{"formula": "TiRhPdCu", "sg": "Pmmm", "xc": "PET-OMAD-S (machine-learned potential)", "bulk modulus B_0 [GPa]": 191}
{"formula": "Cu2O3Si", "sg": "Cmc21", "case": "+1.6% biaxial strain in the (100) plane, other dimensions held", "xc": "HSE06+D3(BJ)", "calculated direct band gap [eV]": 2.742, "E(ε) − E(0) [meV/atom]": 7.225, "direction-averaged in-plane stress σ_ip (positive for tension) [GPa]": 5.749}
{"formula": "VPtGe", "sg": "P21/m", "case": "+4.5% biaxial strain in the (100) plane, other dimensions held", "xc": "PBEsol", "calculated VBM–CBM gap [eV]": 0.00}
{"formula": "YPt2Al3", "sg": "P6/mmm", "xc": "LDA", "remark": "without LO-TO splitting", "top zone-centre optical mode [cm-1]": 481}
{"formula": "Au4Mg2Rh", "sg": "I4/mmm", "xc": "PBEsol", "cell volume per atom [Å^3/atom]": 17.7}
{"formula": "AgAlS2", "sg": "P3m1", "case": "-0.5% biaxial strain in the (10-10) plane", "xc": "PET-OMAD-S (machine-learned potential)", "remark": "without LO-TO splitting", "top zone-centre optical mode [cm-1]": 445}
{"formula": "HfMnSc2", "sg": "P4/mmm", "xc": "PBEsol", "cell volume per atom [Å^3/atom]": 18.9}
{"formula": "HfFeIrZn", "sg": "F-43m", "case": "on the lattice of TiFeIrZn", "xc": "r²SCAN+rVV10", "density of states within about 0.2 eV of the Fermi energy [states/eV per atom]": 0.950, "average v_F [10⁵ m/s]": 2.083, "DOS spin polarization near E_F [%]": -84.28, "largest single-site spin moment (m_max) [Bohr magnetons]": 1.371}
{"formula": "As2LaMg2", "sg": "P-3m1", "xc": "PET-OMat-S (machine-learned potential)", "minimum optical phonon frequency ω_min at the Γ point (imaginary modes negative) [cm-1]": 113.6}
{"formula": "CdS4TeZn4", "sg": "R3m", "xc": "mBJ", "calculated direct band gap [eV]": 1.301}
{"formula": "chalcopyrite AgAlSe2", "measured": "band gap = 2.55 eV (chalcopyrite)", "xc": "B3PW91", "calculated VBM–CBM gap [eV]": 2.46}
{"formula": "anti-Ruddlesden–Popper As2Ca4O", "xc": "PBEsol", "cell volume per atom [Å^3/atom]": 22.0}
{"formula": "Ti3MoIr2", "sg": "Cmmm", "xc": "PBEsol", "density of states within about 0.2 eV of the Fermi energy [states/eV per atom]": 0.434, "polycrystalline shear modulus in the Voigt-Reuss-Hill approximation [GPa]": 102.4, "E_VRH [GPa]": 267.8, "Hill-averaged Poisson ratio": 0.308, "polycrystalline longitudinal elastic wave velocity v_l [km/s]": 5.595, "polycrystalline shear wave velocity [km/s]": 2.949}
{"formula": "Ag3Sc2", "sg": "I4/mmm", "case": "at 7.5 GPa", "xc": "r2SCAN", "remark": "without LO-TO splitting", "top zone-centre optical mode [cm-1]": 253}
{"formula": "HfO4Zn2", "sg": "Cmmm", "xc": "PBE0", "minimum optical phonon frequency ω_min at the Γ point (imaginary modes negative) [cm-1]": 75.57}
{"formula": "MgCu2Ga", "sg": "P4/mmm", "case": "+3.6% shear strain between [100] and [001]", "xc": "PBEsol", "minimum optical phonon frequency ω_min at the Γ point (imaginary modes negative) [cm-1]": 83.45}